DFT results

Re on Hf's site in monoclinic HfO2 (P21/c) (net spin 2 μB at charge -1 and 3 μB at charge -2) was studied in HISS (remark: a lower electronic state was found; one charge is never the lowest (negative U); the spin is unsure; from an extrapolated curve; such values missed their lab check), where its lattice relaxation energy in charge state -2, starting from the relaxed structure of charge state -1 equals 3.31 eV.
Within r2SCAN meta-GGA, amorphous TaN (without spin) (remark: a learned potential made the glass) is found to have an average Bader charge of N of -1.70 e and an average Bader charge of Ta of 1.70 e.